Computed values

r²SCAN+rVV10//rev-vdW-DF2 predicts that AlI2 adsorbed on Al-terminated γ-TiAl(110) (remark: the same calculation in rev-vdW-DF2 missed its lab check; the slab's lower magnetic state isn't used) has a formation energy (reference species: Al(s), HI(g), H₂(g)) of -3.80 eV.
HISS gives an O vacancy binding two H atoms in amorphous In-Ga-Zn-O (In:Ga:Zn = 2:1:1) (site-averaged, EF at the CBM, relative to ½O₂ and ½H₂) (remark: a learned potential made the glass; not checked against measurements) a defect formation energy, q = +2 of 3.65 eV and a defect formation energy, q = 0 of 4.18 eV.
r²SCAN+rVV10//rev-vdW-DF2 gives Ru(cyclo[CCHCHCHCHCH])(chd) adsorbed on Ru(0001) (chd: 1,3-cyclohexadiene) (remark: the same calculation in rev-vdW-DF2 missed its lab check) a formation energy (reference species: Ru(s), CH₄(g), H₂(g)) of 11.42 eV.
rev-vdW-DF2 gives Al(CH3)Cp adsorbed on Al/Ir-terminated IrAl(110) (remark: this method missed its lab check) a formation energy (reference species: Al(s), CH₄(g), H₂(g)) of 3.29 eV.
rev-vdW-DF2 predicts that Co(CH3C(O)CHC(CH2)O)(acac)2 adsorbed on Si-terminated CoSi2(111) (acac: acetylacetonate) (remark: this method missed its lab check; some starts fell apart, so it may be short-lived) has a formation energy taking Co(s), CH₄(g), H₂O(g) and H₂(g) as the reference states of 14.42 eV.
DD-PBE0 gives chlorine substituting for oxygen in amorphous indium gallium zinc oxide (In:Ga:Zn = 4:1:1) (at an O site with original In–O bond lengths of 2.11, 2.11 and 2.11 Å, EF at the CBM, referenced to ½Cl₂ and ½O₂) (remark: a learned potential made the glass; not checked against measurements; one site in one model; may include the glass's own relaxation) a defect formation energy, q = +1 of 2.27 eV and a defect formation energy, q = -1 of 3.12 eV.
RPBE//rev-vdW-DF2 predicts that CH₂N on Al-terminated θ-CuAl₂(001) (remark: the same calculation in rev-vdW-DF2 missed its lab check) has a formation energy relative to CH₄(g), NH₃(g) and H₂(g) of 1.15 eV.
r²SCAN+rVV10//rev-vdW-DF2 predicts that CCHCHCHCHC adsorbed on Ru/Si-terminated CsCl-type RuSi(110) (remark: the same calculation in rev-vdW-DF2 missed its lab check) has a reaction energy of formation from gaseous CH₄ and gaseous H₂ of 8.42 eV.
HISS gives fluorine substituting for oxygen in amorphous indium zinc oxide with In:Zn = 1:1 (O position with first-shell Zn at 1.86, 1.88 Å and In at 2.07 Å in the undefected host, EF at the CB minimum, (1/2)F₂ and (1/2)O₂ as energy references) (remark: a learned potential made the glass; not checked against measurements; one site in one model) a defect formation energy, q = +1 of -0.53 eV and a defect formation energy, q = -1 of 0.16 eV.
HSE06 predicts that interstitial F in amorphous InGaZnO4 of low density (5.24 g/cm³) (at a site where it rests at charge -1 as a fluoride ion, with F bonded to Ga at 1.96 Å, In at 2.38 Å, In at 2.54 Å, Fermi level at the conduction band minimum, against ½F2) (remark: a learned potential made the glass; not checked against measurements; one site in one model) has a defect formation energy, q = -1 of -3.19 eV.
HSE06 gives fluorine substituting for oxygen in amorphous indium gallium zinc oxide (In:Ga:Zn = 5:1:3) (EF at CBM, vs. ½F₂ and ½O₂, original O-site coordination: 1 Zn (2.06 Å) + 3 In (2.09, 2.12, 2.46 Å)) (remark: a learned potential made the glass; not checked against measurements; one site in one model; in a larger cell the conduction band may take its electrons) a defect formation energy, q = -1 of 0.39 eV.
r²SCAN+rVV10//rev-vdW-DF2 predicts that Al(N(CH3)3) adsorbed on Ir(111) (remark: the same calculation in rev-vdW-DF2 missed its lab check) has a formation energy taking Al(s), CH₄(g), NH₃(g) and H₂(g) as the reference states of -0.50 eV.
rev-vdW-DF2 predicts that cyclo-CH₂CH₂CH₂CH₂CH₂CH adsorbed on Mo(111) (remark: this method missed its lab check) has a reaction energy of formation from gaseous CH₄ and gaseous H₂ of 3.48 eV.
HSE06+D3(BJ) predicts that S on O's site near the interface of amorphous Al2O3 on monolayer MoS2 (1.0 Å into the amorphous Al2O3 from interface 1, at a site bonded to 3 Al, Fermi level at the VBM of monolayer MoS2, against orthorhombic S8 and O2 molecules) (remark: one site in one model; not checked against measurements) has a formation energy (q = 0) of 2.80 eV.
RPBE//rev-vdW-DF2 gives SiIN(CH3)2 adsorbed on Si/Ti-terminated C54-TiSi2(131) (axes a < b < c) (remark: the same calculation in rev-vdW-DF2 missed its lab check; a bond is so stretched that an adsorbate may be little more than its pieces; some starts fell apart, so it may be short-lived) a ΔEf (references: CH₄(g), NH₃(g), SiH₄(g), HI(g), H₂(g)) of -0.11 eV.
rev-vdW-DF2 gives CH2CH adsorbed on Si-terminated ZrSi2(021) (axes c < a < b) (remark: this method missed its lab check) a reaction energy of formation from gaseous CH₄ and gaseous H₂ of 1.34 eV.
rev-vdW-DF2 gives AlH(dmap) adsorbed on Al/Ni-terminated NiAl(110) (dmap: 1-dimethylamino-2-propoxide) (remark: this method missed its lab check) a ΔE_form, energy zero set by solid Al and CH₄, H₂O, NH₃ and H₂ gases of 1.63 eV.
RPBE//rev-vdW-DF2 predicts that atomic O adsorbed on N-terminated ε-TaN(10-11) (remark: the same calculation in rev-vdW-DF2 missed its lab check) has a reaction energy of formation from gaseous H₂O and gaseous H₂ of -1.91 eV.
DD-PBE0 predicts that fluorine interstitial (F_i) in amorphous In-Zn oxide with In:Zn = 2:1 (fluoride site at q = -1, F–In bond lengths 2.08 and 2.10 Å, Fermi level at the CBM, referenced to ½F₂) (remark: a learned potential made the glass; not checked against measurements; one site in one model) has a defect formation energy, q = -1 of -2.85 eV.
optB88-vdW//rev-vdW-DF2 gives CH₃C(C)CH₂ on the (110) surface of tungsten (remark: the same calculation in rev-vdW-DF2 missed its lab check) a reaction energy of formation from gaseous CH₄ and gaseous H₂ of 2.19 eV.
RPBE//rev-vdW-DF2 predicts that MoNF₅ adsorbed on the Mo/N-terminated (001) surface of β-Mo₂N (remark: the same calculation in rev-vdW-DF2 missed its lab check) has a formation energy taking Mo(s), HF(g), NH₃(g) and H₂(g) as the reference states of -3.04 eV.
rev-vdW-DF2 gives a CHCHCHCHC surface species on NiSi(010) with Ni and Si in the outermost layer (axis lengths b < a < c) (remark: this method missed its lab check; the surface itself rearranges) a reaction energy of formation from gaseous CH₄ and gaseous H₂ of 4.61 eV.
r2SCAN predicts that a neutral Ta vacancy in Ta4N3 (I4/mmm) (an ordered alloy, rich limits set by the pure elements or spontaneous vacancies, ignoring other compounds) (remark: not checked against measurements) has a Ta-rich formation energy of 0.28 eV and a N-rich formation energy of 0.00 eV.
HISS predicts that one added water molecule (whole or as two hydroxyls) in amorphous In-Ga oxide (In:Ga = 1:1) (at a site beside a void where it rests at charge 0 as two hydroxyls, with O bonded to Ga at 1.86 Å, In at 2.05 Å, and O bonded to In at 2.12 Å, In at 2.17 Å, Fermi level at the conduction band minimum, against water vapour) (remark: a learned potential made the glass; not checked against measurements, and a related check on crystals missed; without dispersion; one site in one model; includes a lasting rearrangement of the glass) has a defect formation energy, q = 0 of -1.29 eV.